First-principles data

calcium lead bromide Ca2PbBr6 (P-31m), (10-10) surface, 12.6 Å slab by SevenNet-l3i5+D3(BJ) (machine-learned potential) -> surface energy per unit area 0.41 J m-2